According to r2SCAN, Sc2CoNiGa10 in P4/mmm has an interband contribution to ε2 at 0.5 eV of 41, an interband contribution to ε2 at 0.75 eV of 27, an interband contribution to ε2 at 1 eV of 29, an interband contribution to ε2 at 1.25 eV of 29, an interband contribution to ε2 at 1.5 eV of 25 and an interband contribution to ε2 at 2 eV of 29. According to r2SCAN+rVV10, SrTe3 in P4/mmm has a N(EF) including spin-orbit coupling of 0.30 per eV per atom. According to r2SCAN, Rb4(O2)3 in Fdd2 has a stiffness coefficient c44 of 10.7 GPa, a stiffness coefficient c55 of 8.7 GPa and a stiffness coefficient c66 of 16.1 GPa. According to HSE06, Ba2CrPuO6 in Fm-3m has a maximum absolute site-projected moment within Pu spheres of 2.84 μ_B and a maximum absolute site-projected moment within Cr spheres of 2.49 μ_B. At the r2SCAN+U+rVV10 level, Na2HgMnI6 in R3 shows an abs(m_spin) on Mn (SOC) of 4.64 μ_B. At the r2SCAN level, UFe4Al8 in I4/mmm shows a reflectance (λ = 450 nm) of 50 %, a reflectance (λ = 550 nm) of 53 %, a reflectance (λ = 633 nm) of 57 % and a reflectance (λ = 650 nm) of 57 %. At the r2SCAN+U level, CsNp(PO4)2 in P-3 shows an abs(m_spin) on Np (SOC) of 1.74 μ_B and a total spin magnetization with SOC of 1.90 μB per formula unit. According to r2SCAN, AgPd(SO4)2 in P-1 has a S–O nearest-neighbor distance of 1.46 Å, a Pd–O nearest-neighbor distance of 2.03 Å and an Ag–O nearest-neighbor distance of 2.74 Å.